Ta8Ru3Zn (P4/mmm), at 8 GPa; DFT-HSE06; mean atomic volume 16.0 Å³/atom
ZrTi2NbN4 (zirconium titanium niobium nitride) (#160); SevenNet-0 (machine-learned potential); mean atomic volume 10.6 Å³/atom